Simulation summary

Q: What does harmonic transition-state theory on rev-vdW-DF2 give for the reaction RuH(PF3)4* → Ru(PF3)4* + H* on Ru(0001) (remark: this method missed its lab check on barriers; the barrier may be too low, as DFT didn't follow the whole path)?
A: The common logarithm of the rate constant of the back reaction in s⁻¹ per site, at 300 °C and unit coverages is 5.2.

Q: What does harmonic transition-state theory on r²SCAN+rVV10//rev-vdW-DF2 give for dissociation of adsorbed Nb(CH3)2 into Nb(CH2)(CH3)* and H* on Si-terminated NbSi2(10-12) (remark: the same calculation in rev-vdW-DF2 missed its lab check on barriers)?
A: The common logarithm of the rate constant of the back reaction in s⁻¹ per site, at 300 °C and unit coverages is 0.1.

Q: What does harmonic transition-state theory on RPBE//rev-vdW-DF2 give for HCOOH* → CHOH* + O* on Mo(110) precovered with 10.7 O/nm² (surface cell area 1.12 nm²) (remark: the layer has a lower arrangement that the search missed; the barrier may be far too high, as the path may not begin at the reactant's lowest pose; counts from the reactant's rearranged layer; the top may be too high, as its layer is in a higher form than the reactant's)?
A: The common logarithm of the rate constant of the back reaction in s⁻¹ per site, at 300 °C and unit coverages is -6.3.

Q: What does harmonic transition-state theory on r²SCAN+rVV10//rev-vdW-DF2 give for the loss of one Cl atom from adsorbed AlClI to the Al/Co-terminated CoAl(110) surface, leaving AlI* and Cl* (remark: the same calculation in rev-vdW-DF2 missed its lab check on barriers; the barrier may be far too high, as the path may not begin at the reactant's lowest pose; the slab's lower magnetic state isn't used)?
A: The common logarithm of the rate constant of the back reaction in s⁻¹ per site, at 300 °C and unit coverages is 7.9.